At the rev-vdW-DF2 level, an ordered monolayer of the thiol C6HF5S (R-SH → RS* + ½ H2, R = pentafluorophenyl) on clean Cu(111) (2.6 molecules per square nanometre, with 1 in the computational cell) (remark: not checked against measurements) shows a Φ_bare of 5.08 eV.
At the optB88-vdW on rev-vdW-DF2 geometries level, an ordered monolayer of the phosphonic acid C4H11O3P (R-PO(OH)2 → RPO3* + H2, R = butyl) on clean Mo(110) (4.09 molecules per square nanometre, with 2 in the computational cell) (remark: not checked against measurements; noisy by about 0.05 eV) shows a Φ_bare of 4.85 eV.
At the BEEF-vdW on rev-vdW-DF2 geometries level, an ordered monolayer of the thiol C6HF5S (R-SH → RS* + ½ H2, R = pentafluorophenyl) on clean Au(111) (3.92 molecules per square nanometre, with 2 in the computational cell) (remark: not checked against measurements; without the herringbone reconstruction) shows a Φ_bare of 5.39 eV.
According to optB88-vdW on rev-vdW-DF2 geometries, an ordered monolayer of the phosphonic acid C12H24F3O3P (R-PO(OH)2 → RPO3H* + ½ H2, R = 12,12,12-trifluorododecyl) on clean Ru(0001) (3.17 molecules per square nanometre, with 1 in the computational cell) (remark: not checked against measurements; noisy by about 0.05 eV) has a Φ_bare of 5.32 eV.
At the r2SCAN+rVV10 on rev-vdW-DF2 geometries level, an ordered monolayer of the thiol C2H6S (R-SH → RS* + ½ H2, R = ethyl) on bare Ag(111) (3.97 molecules per nm², 2 per cell) (remark: not checked against measurements) shows a Φ_bare of 4.55 eV.
At the optB88-vdW on rev-vdW-DF2 geometries level, an ordered monolayer of the phosphonic acid C8H19O3P (R-PO(OH)2 → RPO3H* + ½ H2, R = octyl) on clean W(110) (4.04 molecules per square nanometre, with 2 in the computational cell) (remark: not checked against measurements; noisy by about 0.05 eV) shows a Φ_bare of 5.07 eV.
At the optB88-vdW on rev-vdW-DF2 geometries level, an ordered monolayer of the carboxylic acid C5H10O2 (R-COOH → RCOO* + ½ H2, R = butyl) on clean TiN(100) surface (3.2 molecules per square nanometre, with 2 in the computational cell) (remark: not checked against measurements; noisy by about 0.05 eV) shows a Φ_bare of 3.19 eV.